| Crystal | Space group | System | Theory | Remark | Result |
|---|---|---|---|---|---|
| gaseous CoCp(CO)(OH2) | - | name: aqua(carbonyl)(cyclopentadienyl)cobalt | ωB97M-V//ωB97X-D3(BJ) | spin-contaminated | Co 3d contribution to the orbital occupied by the extra electron in the fragmented anion 68 %; Co 4s contribution to the orbital occupied by the extra electron in the fragmented anion 20 %; C 2p contribution to the orbital occupied by the extra electron in the fragmented anion 4 %; RMS orbital radius r_rms of the additional electron in the fragmented negative ion 1.3 Å |
| amorphous oxide of Ga and Zn in the atomic ratio 5:1 | - | O atom (bonded to 3 Ga; 2.58 Å from the defect) at interstitial H (charge -1; as a hydroxyl; nearest metals Ga at 2.4 Å, Ga at 2.5 Å, Ga at 2.9 Å, Ga at 3.0 Å and Ga at 3.2 Å) | LAK on r2SCAN geometries | such values missed their lab check; a learned potential made the glass; metals trap two of the electrons; includes a lasting rearrangement of the glass | ¹⁷O QCC (C_Q) 3.04 MHz |
| clean (111) facet of bixbyite-structured In₂O₃ | - | C atom (bonded to 3 H and C; one of 2 alike) of intact adsorbed acetylacetone (enol), surface coverage 0.56 nm⁻² | HSE06 ΔSCF on r2SCAN+rVV10 geometries | not checked against measurements; at best metastable, as a reacted form is lower | ΔBE(C 1s) relative to the C bonded to 3 H and C in gaseous acacH, average of 2 such atoms -1.41 eV |
| tetragonal strontium titanium oxide | I4/mcm, tetragonal | substitutional Cu impurity at the Ti site, overall spin moment 2 μB when the defect charge is -1, 1 μB when it is -2 | DD-r2SCAN + one-dimensional multiphonon theory with HSE06 coupling | depends on the cell's size; may include a distortion of the host itself; other routes probably dominate; such values missed their lab check badly, and real capture can be far faster | hole capture cross-section σ_p at room temperature via direct multiphonon emission, defect charge q = -2 before capture 3.8e-16 cm² |